WC run on Ag1 Ba1 I3 in C2/m, neutral I vacancy (next to 2 Ag), calculated in a cell of 30 atoms (remark: doubtful: the moment doesn't fit the electron count, so bands are partly filled on this k-mesh) finished: total magnetization of the cell = 0.652 μB, max. atomic spin moment ms = 0.138 μB
DFT (LDA) run on indium nitride in F-43m, Ni substituting for In, 12.5% Ni substitution (remark: doubtful: the moment doesn't fit the electron count, so bands are partly filled on this k-mesh) finished: total magnetization of the cell = 0.811 μB, max. atomic spin moment ms = 0.510 μB
DFT (PBEsol) run on N2 Sc4 Se3 in C2/m, Ge substituting for N, 1/6 substitution finished: total magnetization of the cell = 1 μB, max. atomic spin moment ms = 0.254 μB
r2SCAN+D3(BJ)-ATM run on In2 S2 Se2 Zn1 in P1, As substituting for S (site 2 of 2), 1/10 substitution finished: total magnetization of the cell = 1 μB, max. atomic spin moment ms = 0.422 μB
DFT (PBEsol) run on orthorhombic CaVO3 in Pnma, Bi substituting for Ca, 1/8 substitution (remark: doubtful: the cells may be in different spin or electronic states, so their differences needn't come from the stated change) finished: total magnetization of the cell = 0.008 μB
BEEF-vdW run on Al1 Co1 Mn2 in F-43m, Pb substituting for Al, 1/8 substitution (remark: doubtful: the moment doesn't fit the electron count, so bands are partly filled on this k-mesh) finished: total magnetization of the cell = 57.16 μB, max. atomic spin moment ms = 3.247 μB
DFT (PBEsol) run on Ge1 O8 P2 Sr1 in C2/c, Si substituting for P, 1/8 substitution finished: total magnetization of the cell = 0.955 μB, max. atomic spin moment ms = 0.224 μB
DFT (r2SCAN) run on Cs2GeI4 in I4/mmm, neutral Ge-on-I antisite (next to 2 Ge), 35-atom cell finished: total magnetization of the cell = 1 μB, max. atomic spin moment ms = 0.374 μB
DFT (PBEsol) run on ordered CsNa1.5Li0.5As in Pm, Pb substituting for Na (next to 3 As, 1 Li and 2 Na), 1/12 substitution (remark: doubtful: the moment doesn't fit the electron count, so bands are partly filled on this k-mesh) finished: total magnetization of the cell = 0.750 μB, max. atomic spin moment ms = 0.111 μB
DD-PBE0 run on ordered Zr0.5Ti0.5S2 in C2/m, Br substituting for S (next to 2 Ti and 1 Zr), 1/24 substitution (remark: doubtful) finished: total magnetization of the cell = 0.000 μB, max. atomic spin moment ms = 0.076 μB
DFT (r2SCAN) run on F11 Na1 Ti1 Zr2 in C2/m, neutral F vacancy (site 2 of 5), calculated in a cell of 30 atoms finished: total magnetization of the cell = 3 μB, max. atomic spin moment ms = 1.400 μB
DFT (r2SCAN) run on Au3 O6 Sc1 in P-1, Pb substituting for Au (site 2 of 3), 4.76% Pb substitution finished: total magnetization of the cell = 1 μB, max. atomic spin moment ms = 0.146 μB
hybrid DFT (HSE06) run on ordered WSe0.5Te1.5 in P-3m1, P substituting for Se, 1/8 substitution (remark: doubtful) finished: total magnetization of the cell = 0.500 μB, max. atomic spin moment ms = 0.102 μB
r2SCAN+D3(BJ) run on Zr2TiGeO8 in C222, neutral Zr vacancy, 48-atom cell finished: total magnetization of the cell = 4 μB, max. atomic spin moment ms = 0.549 μB
MS1 run on Al1 F6 Mn1 Tl1 in P312, neutral H interstitial, calculated in a cell of 27 atoms finished: total magnetization of the cell = 14 μB, max. atomic spin moment ms = 4.630 μB
DFT (PBEsol) run on 6H-SiC in P63mc, Cr substituting for Si (site 3 of 3), 1 in 24 finished: total magnetization of the cell = 2 μB, max. atomic spin moment ms = 1.686 μB